At the DFT (PBE) level, cubic V3Co3B (Fd-3m, No. 227) shows an atomic volume of 11.3 A^3/atom.